First-principles data

| crystal | case | theory | remark | result |
|---|---|---|---|---|
| a-InGaZnO4 (cooling rate 270 K/ps) | O atom (bonded to 1 In and 3 Zn; 3.35 Å from the defect) at interstitial H (charge -1; as H on metal; nearest metals In at 1.9 Å, In at 1.9 Å, Zn at 2.9 Å, Ga at 3.1 Å and Zn at 3.7 Å) | DFT-r2SCAN | such values missed their lab check; a learned potential made the glass; usually not the lowest form at this charge | ¹⁷O quadrupolar coupling constant C_Q 2.40 MHz; ηQ 0.75 |
| α-cristobalite SiO2(101) with 4.9 Q³ silanols/nm² | C atom (bonded to 3 C and Y; one of 3 alike) of intact adsorbed Y(MeCp)3, coverage = 0.61/nm2 | r²SCAN on r²SCAN+rVV10 geometries | - | ground-state Bader charge of C -0.26 e; final-state Bader charge of C, including the core-hole charge -1.28 e; adsorbate Bader electron gain in the core-hole state (overstates charge transfer) 0.07 |